Simulation summary

When the gas-phase dissociative electron attachment e⁻ + TiF4(thf) → TiF3(thf)⁻ (as loosely held pieces) + F (thf: tetrahydrofuran) is calculated with PBE0-D3(BJ)//ωB97X-D3(BJ) (remark: not checked against measurements; a ground state's spin is unsure), the thermochemical reaction threshold ΔE(0 K) is 5.08 eV.

When the gas-phase ion-pair dissociation e⁻ + SrBr2 → SrBr⁺ + Br⁻ + e⁻ is calculated with ωB97M-V//ωB97X-D3(BJ) (remark: not checked against measurements), the thermochemical reaction threshold ΔE(0 K) is 6.61 eV.

When the gas-phase ion-pair formation e⁻ + iBu → Me2C=CH2⁺ + H⁻ + e⁻ (parent molecule: isobutyl radical) is calculated with r2SCAN-D4//ωB97X-D3(BJ) (remark: not checked against measurements), the thermochemical reaction threshold ΔE(0 K) is 9.50 eV.

When the gas-phase dipolar dissociation e⁻ + GaH3(PH3) → GaH3⁻ + PH3⁺ + e⁻ is calculated with PBE0-D3(BJ)//ωB97X-D3(BJ) (remark: not checked against measurements), the thermochemical reaction threshold ΔE(0 K) is 9.91 eV.